Simulation summary

Formula; Symmetry; System; Method; Remark; Result
ordered Hf0.6Ti0.4C; C2/m; silver dopant on a titanium site (Ag(Ti)), 1/6 substitution; PET-OMAD-S (machine-learned potential); -; energy of substitution 6.49 eV
Fe2GeHf; Fm-3m; neutral hafnium vacancy (V(Hf)), supercell size: 32 atoms; HSE06 hybrid DFT; doubtful: the moment doesn't fit the electron count, so bands are partly filled on this k-mesh; "calculated energy gap between occupied and unoccupied states 0.000 eV; total magnetization of the cell 31.75 μB; largest on-site spin moment 2.875 μB"